Formula  Space group  System  Method  Remark  net μ_spin per cell [μB]  Maximum local spin moment [μB]
Rb2BrI  P4/mmm  S substituting for I, 1 in 8  PBE  -  0.996  0.488
rhombohedral Li₂CdZnP₂  R3m  Bi_Cd defect, with 25% bismuth  PW91  doubtful  0.096  0.034